First-principles data

HfGeF8 in C2/c, No. 15; r2SCAN+rVV10; atomic volume: 11.9 Å^3/atom
CuFeO(OH)2F in P1; r2SCAN+U+rVV10 (remark: the magnetic order is undecided); maximum local magnetic moment: 3.96 μB; magnetisation μ0M: 0.69 T; magnetic energy difference ΔE = E_other − EFM (lowest-energy other order): -77 meV per magnetic atom
Cs2Zn2Sb4Te9 in C2/m, No. 12; HSEsol; net spin moment: 0.00 μB per atom
TiRuTeO7 in P21, No. 4; r2SCAN+rVV10; density: 5.99 g cm⁻³; decomposition energy ΔEd (compound minus competing phases): 21 meV per atom; cohesive energy per atom: 5.18 eV per atom
tantalum silicide Ta7Si in P2/m, No. 10; DFT (r2SCAN); density: 15.41 g cm⁻³; decomposition energy ΔEd (compound minus competing phases): 32 meV per atom; cohesive energy per atom: 7.76 eV per atom; DOS at the Fermi level: 0.86 per eV per atom
MgNi3Pd4 in P4/mmm; DFT (PBEsol); modulus of elasticity in shear: 56 GPa; E-modulus: 152 GPa
Sc2Bi in P4/nmm; r2SCAN+rVV10 (remark: the magnetic order is undecided); maximum local magnetic moment: 0.36 μB; magnetisation μ0M: 0.07 T; absolute value of the spin polarization at EF: 12 %; magnetic energy difference ΔE = E_other − EFM (lowest-energy other order): 3 meV per magnetic atom
manganese tungsten oxide Mn2WO7 in P3, No. 143; r2SCAN+U+rVV10 (remark: the magnetic order is undecided); net spin moment: 0.00 μB per atom
NaSr3Nb6W3Te3O36 in P1, No. 1; DFT (r2SCAN); density: 5.59 g cm⁻³; decomposition energy ΔEd (compound minus competing phases): 66 meV per atom; cohesive energy per atom: 5.81 eV per atom; DOS at the Fermi level: 0.09 per eV per atom
Co3Mn4SiO13(OH)3 in P1, No. 1; r2SCAN+rVV10; net spin moment: 0.00 μB per atom
Na4CdOF4 in I4/mmm, No. 139; DFT (r2SCAN); density: 4.00 g cm⁻³; decomposition energy ΔEd (compound minus competing phases): 11 meV per atom; cohesive energy per atom: 3.78 eV per atom
yttrium copper hafnium oxide Y2CuHfO6 in C2/c, No. 15; DFT (r2SCAN); computed bandgap: 0.81 eV
Ca4TeSe3 in R-3m, (01-15) surface; r2SCAN+rVV10; surface energy: 0.69 J/m²
indium zirconium nitride InZrN in P3m1, No. 156; DFT (r2SCAN); E_f: -1.17 eV per atom
CsLu(AsO4)F in Pna21, No. 33; HSEsol; net spin moment: 0.00 μB per atom
Ni2Pd3Cu in P-3m1; DFT (r2SCAN); maximum local magnetic moment: 1.06 μB; magnetisation μ0M: 0.37 T; absolute value of the spin polarization at EF: 58 %; magnetic energy difference ΔE = E_other − EFM (lowest-energy other order): 11 meV per magnetic atom
cesium bismuth hydride Cs5BiH2 in Cmmm, No. 65; r2SCAN+rVV10; density: 4.38 g cm⁻³; decomposition energy ΔEd (compound minus competing phases): 11 meV per atom; cohesive energy per atom: 1.80 eV per atom
Sc-Co-Pd-Sn compound Sc4Co2Pd5Sn4 in P-42m, No. 111; DFT (r2SCAN); E_f: -0.74 eV per atom
Cu2GeSb2S6 in Cm, (010) surface; r2SCAN+rVV10; surface energy: 0.47 J/m²
lithium manganese oxide Li2MnO2 in I-42d, No. 122; hybrid DFT (HSE06); computed bandgap: 3.19 eV
barium cobalt oxide BaCo2O3 in Fdd2, No. 43; r2SCANh; net spin moment: 0.00 μB per atom
BaCoP2O7 in P-1, No. 2; a test of r2SCAN+U's magnetic order (no splitting calculated); mean altermagnetic spin-splitting energy calculated with the HSE06 hybrid functional: 0.000 eV
(100)-oriented Be4BP surface in Pnma, No. 62; DFT (r2SCAN); work function φ: 6.02 eV
strontium cobalt nitride Sr2CoN2 in I4/mmm, No. 139, (001)-oriented surface; DFT (r2SCAN); surface energy: 0.70 J/m²